First-principles data

We ran MS1 on CuTeSeCl in P2_1/c, no. 14 and found that its calculated lowest direct band-gap energy E_dir is 1.216 eV.
We ran DFT-PBEsol on a Bi-on-Mn substitution (Bi_{Mn}) in MnIn2S2Se2 in Cm, no. 8 (substituted fraction x = 1/4) and found that its N(E) within ~0.4 eV of E_F is 0.224 states/eV per atom, its spin polarisation near the Fermi level is -6.74 %, its total spin magnetic moment of the cell is 4.859 μ_B and its largest single-site spin moment (m_max) is 3.936 μ_B.
When a Cu-on-Mg substitution (Cu_{Mg}) (14-fold site) in Mg8YZn4 in I4/mmm, no. 139 (substituted fraction x = 1/32) is calculated with DFT-HSE06, the N(E) within ~0.4 eV of E_F is 0.293 states/eV per atom.
When a Ga-on-Co substitution (Ga_{Co}) in Co4Pt5Ni4 in P-1, no. 2 (substituted fraction x = 1/8) is calculated with SOGGA11, the N(E) within ~0.4 eV of E_F is 1.265 states/eV per atom, the spin polarisation near the Fermi level is -50.45 %, the total spin magnetic moment of the cell is 19.92 μ_B and the largest single-site spin moment (m_max) is 1.803 μ_B.
We ran DFT-PBEsol on La3CoC4 in P-1 and found that its length of lattice vector a is 3.769 Å, its b is 4.292 Å, its lattice parameter c is 8.412 Å, its density is 6.624 g/cm3, its mean nearest-neighbour distance is 1.882 Å and its average distance from Co to its 2 nearest neighbors is 1.794 Å.
When the (11-20) surface of NiTe in R3m (20.7 Å film) is calculated with DFT-PBEsol, the electron work function is 4.64 eV.
We ran DFT-PBEsol on Ba2Al in P-62m, no. 189 and found that its N(E) within ~0.4 eV of E_F is 1.159 states/eV per atom, its C11 is 19.92 GPa, its C12 is 22.22 GPa, its C13 is 11.76 GPa, its C33 is 31.07 GPa and its C44 is 12.97 GPa.
We ran DFT-r2SCAN on Cd2HgZn5S8 in Cm, no. 8 and found that its length of lattice vector a is 14.66 Å, its b is 3.918 Å, its lattice parameter c is 13.72 Å and its interaxial angle β in the conventional cell is 118.2 degrees.
When a Cu-on-Ag substitution (Cu_{Ag}) (next to 9 Ag and 5 Sc) in Sc2Ag3 in I4/mmm, no. 139 (substituted fraction x = 1/15) is calculated with DFT-HSE06, the substitution energy E_sub is 0.14 eV.
When Ta2MoO6(0 0 1) in P4_2/mnm, no. 136 (t_film = 8.5 Å) is calculated with DFT-HSE06, the calculated energy gap is 0.00 eV.
We ran PET-MAD-S 1.6 (machine-learned potential) on LiSi2As3 in Imm2, no. 44 and found that its Hill shear modulus is 29.78 GPa, its Young's modulus (Voigt–Reuss–Hill average) is 74.98 GPa, its Voigt-Reuss-Hill Poisson ratio ν_VRH is 0.259, its speed of sound (longitudinal, polycrystalline) is 4.978 km/s, its S-wave velocity of the polycrystalline material is 2.839 km/s and its Debye temperature from elastic constants is 337.5 K.
We ran DSH on a neutral Ge vacancy (V_{Ge}) in Gd2Ge2O7 in C2/m, no. 12 (33 atoms per supercell) (remark: doubtful) and found that its calculated largest energy gap near the Fermi level is 4.904 eV.
We ran r²SCAN+D3(BJ)-ATM on VSiO3(0 0 1) in C2/c, no. 15 (t_film = 7.4 Å) (remark: not the ground state) and found that its largest single-site spin moment (m_max) is 2.279 μ_B.
When Se substituting for S (site 2 of 2) in AgAlS2 in Pna21 (1 in 16) is calculated with DFT (LDA) (remark: doubtful: it includes the strain energy of another functional's geometry), the substitution energy E_sub is 0.56 eV.
When Li3AgCd2Ge2Se6Te2 in P1, no. 1 is calculated with DFT-r2SCAN, the V/N is 26.5 A^3/atom.
When Ta6Nb(1 0 0) in C2/m, no. 12 (t_film = 10.3 Å) is calculated with HSE03, the calculated energy gap is 0.00 eV.